First-principles data

Compound	Space group	Theory	Remark	Highest zone-center phonon [cm-1]
CdZn3Se3Te	P3m1	DFT (PBEsol)	without LO-TO splitting	227